Computed values

Within r2SCAN+rVV10, a sheet of PbBr₂ (parallel-stacked bilayer, Br on top of Br) is found to have a conduction band minimum below the vacuum level of 4.15 eV. A sheet of WSeTe (bilayer, one layer rotated by 180°, Te directly above Se) was studied in rVV10 (remark: doubtful), where its conduction band minimum below the vacuum level equals 4.64 eV.